First-principles data

Q: What does DFT-PBE give for AlCo<sub>2</sub>CuO<sub>4</sub> [#12] (under biaxial strain of -1% in the (001) plane)?
A: The D(E) averaged from about 0.2 eV below to about 0.2 eV above E<sub>F</sub> is 0.340 states/eV per atom, the E(ε) − E(0) is 2.371 meV/atom and the ⟨σ<sub>∥</sub>⟩ (tension positive) is -3.537 GPa.

Task: estimate the DFT (LDA) result for ordered CdS<sub>0.5</sub>Se<sub>0.5</sub> [#166] (remark: doubtful).
Answer: D(E) averaged from about 0.2 eV below to about 0.2 eV above E<sub>F</sub> 0.143 states/eV per atom

Task: estimate the DFT-PBE result for CdIn2SnO6 [P-6m2].
Answer: D(E) averaged from about 0.2 eV below to about 0.2 eV above E<sub>F</sub> 0.087 states/eV per atom

Q: What does DFT-PBE give for AlNi<sub>4</sub>Ti<sub>3</sub> [#229]?
A: The D(E) averaged from about 0.2 eV below to about 0.2 eV above E<sub>F</sub> is 1.196 states/eV per atom.

Task: estimate the vdW-DF-cx result for VSnTe4 [P2/m] (on the lattice of VPtTe4).
Answer: D(E) averaged from about 0.2 eV below to about 0.2 eV above E<sub>F</sub> 0.871 states/eV per atom, spin polarisation near the Fermi level 37.50 % and maximum site-projected spin moment 1.170 μB

Q: What does DFT (LDA) give for AuInSb<sub>2</sub> [#156]?
A: The D(E) averaged from about 0.2 eV below to about 0.2 eV above E<sub>F</sub> is 0.515 states/eV per atom and the mean magnitude of the group velocity on the Fermi surface is 6.660 10⁵ m/s.

Task: estimate the DFT (LDA) result for AuInPd<sub>2</sub> [#225] (under 2.5 GPa).
Answer: D(E) averaged from about 0.2 eV below to about 0.2 eV above E<sub>F</sub> 0.368 states/eV per atom and mean magnitude of the group velocity on the Fermi surface 9.232 10⁵ m/s

Task: estimate the LAK result for Ag2NiSn [F-43m] (-1.5% uniaxial strain along [001], other dimensions held).
Answer: D(E) averaged from about 0.2 eV below to about 0.2 eV above E<sub>F</sub> 0.370 states/eV per atom and mean magnitude of the group velocity on the Fermi surface 9.079 10⁵ m/s